Calculated properties

a-In2O3:O_i, at a site where it relaxes in charge state 0 to a peroxide ion, with O–In bonds of 2.12 and 2.20 Å on one O and 2.17 and 2.21 Å on the other
functional: r2SCAN
remark: a learned potential made the glass; not checked against measurements, and a related check on crystals missed; one site in one model; includes a lasting rearrangement of the glass
transition level above valence band (0/-2): 0.29 eV

amorphous Si3N4 with 4.3 NH2 and 4.3 NH per nm², band of the antisymmetric N-H stretch of weakly hydrogen-bonded NH2 bonded to Si (one mode per cell) at the reacting site after the step N-H* + HfCl4 → N-HfCl3* + HCl, 1.2 nm² cell
functional: PBEsol
remark: such values missed their lab check in r2SCAN+rVV10; one small patch, and a learned potential made the glass; the product may have lower forms
harmonic wavenumber: 3474 cm-1